Relaxed structures from a DFT study of a vacancy of Ge next to interstitial H in GeO2 (P3121)

They can include metastable forms, forms that only their symmetry keeps from distorting, and reference structures, such as a clean host or a free molecule. Many lattices were held, and may come from another functional. Learned potentials proposed many of the starting structures, and made any amorphous part.

A supercell with the defect (41 Ge, 1 H and 84 O atoms, net moment 1 μB), relaxed in HSE06:
126
Lattice="-2.4936 4.3191 -11.3491 12.4682 -4.3191 0 -9.9746 -8.6383 0" pbc="T T T"
Ge 3.884 -1.992 -11.318
Ge -1.195 -1.847 -11.302
O -9.132 -4.726 -10.813
O 0.75 -4.71 -10.829
O -6.708 -0.508 -10.783
O 3.314 -0.44 -10.786
O -1.88 -0.32 -10.803
O -4.078 -5.073 -10.628
O 6.739 0.719 -10.406
O -6.186 -3.193 -10.078
O 8.627 -1.618 -10.141
O 1.24 -7.342 -10.024
O -1.309 -2.984 -9.979
O 1.241 1.27 -9.994
O 3.758 -3.062 -9.95
O -4.213 1.324 -9.907
Ge -10.192 -4.316 -9.494
Ge -0.289 -4.306 -9.485
Ge 2.256 -0.031 -9.459
Ge -2.898 0.156 -9.461
Ge -5.174 -4.447 -9.441
Ge 4.751 -4.389 -9.438
Ge 7.469 -0.451 -9.377
O -1.284 -5.653 -8.994
O 3.698 -5.679 -8.95
O 1.228 -1.342 -8.965
O -3.851 -1.215 -8.95
O -1.232 3.029 -8.962
O -6.249 -5.692 -8.893
O 6.134 -1.351 -8.746
O -1.603 -8.316 -8.106
O -9.257 -3.92 -8.071
O -4.234 -3.871 -8.094
O 0.678 -3.908 -8.086
O -1.875 0.528 -8.104
O 5.701 -4.023 -8.018
O 3.196 0.361 -8.044
Ge -1.115 -6.721 -7.624
Ge 1.33 -2.382 -7.571
Ge -3.667 -2.306 -7.597
Ge -1.149 2.013 -7.565
Ge -6.14 -6.754 -7.519
Ge 3.833 -6.709 -7.549
Ge 6.296 -2.499 -7.444
O -4.479 -6.974 -7.055
O 0.528 -6.869 -7.081
O -2.026 -2.534 -7.064
O 7.967 -2.652 -6.985
O -6.99 -2.62 -7.044
O 2.959 -2.632 -7.016
O 0.474 1.725 -7.018
O -1.988 -6.088 -6.252
O 0.485 -10.284 -6.201
O -6.978 -6.072 -6.159
O 3 -6.018 -6.183
O -4.513 -1.691 -6.201
O 0.477 -1.69 -6.218
O 5.464 -1.844 -6.071
Ge -8.632 -6.256 -5.656
Ge -3.616 -6.304 -5.694
Ge 6.321 -6.268 -5.675
Ge 1.347 -6.226 -5.687
Ge -1.159 -1.918 -5.685
Ge 8.84 -1.94 -5.651
Ge 3.793 -1.987 -5.627
O -1.786 -9.049 -5.156
O -4.248 -4.763 -5.191
O 0.738 -4.686 -5.163
O -1.763 -0.376 -5.158
O 3.246 -0.408 -5.155
O 3.292 -9.004 -5.144
O 5.696 -4.742 -5.132
O -8.776 -7.332 -4.293
O -3.755 -7.331 -4.292
O 1.212 -7.305 -4.322
O -6.258 -3.028 -4.312
O -1.274 -2.971 -4.294
O 3.651 -3.046 -4.252
O 8.733 -2.976 -4.253
Ge -2.736 -8.633 -3.756
Ge 2.267 -8.579 -3.797
Ge -5.248 -4.352 -3.825
Ge -0.228 -4.265 -3.772
Ge 9.749 -4.293 -3.759
Ge 2.244 0.013 -3.788
Ge 4.723 -4.317 -3.746
O 1.282 -9.94 -3.349
O -6.273 -5.646 -3.287
O -1.26 -5.577 -3.28
O 8.722 -5.604 -3.254
O 1.262 -1.334 -3.321
O 3.707 -5.619 -3.215
O 6.236 -1.295 -3.201
O -6.749 -8.223 -2.405
O -1.71 -8.2 -2.414
O 3.185 -8.179 -2.37
O -4.272 -3.93 -2.443
O 0.763 -3.867 -2.4
O 5.756 -3.912 -2.403
O 10.774 -3.894 -2.406
Ge 1.459 -10.98 -1.969
Ge -6.116 -6.688 -1.898
Ge -1.11 -6.648 -1.916
Ge -3.635 -2.402 -1.925
Ge 6.403 -2.393 -1.858
Ge 1.423 -2.335 -1.894
Ge 3.808 -6.65 -1.817
O -1.922 -2.612 -1.492
O 3.09 -11.196 -1.425
O -4.469 -6.935 -1.405
O 0.524 -6.832 -1.368
O 8.047 -2.677 -1.38
O 3.079 -2.589 -1.402
O 5.451 -6.921 -1.311
O 0.6 -10.31 -0.613
O -4.407 -10.4 -0.467
O -1.976 -6.053 -0.527
O 8.027 -6.14 -0.501
O -6.933 -6.004 -0.515
O 2.954 -5.949 -0.463
O 0.711 -1.575 -0.516
H -0.255 -1.631 -0.45
Ge -0.951 -10.817 -0.025
Ge 3.887 -10.554 -0.011
Ge -3.606 -6.346 -0.011
Ge 3.902 -1.961 0
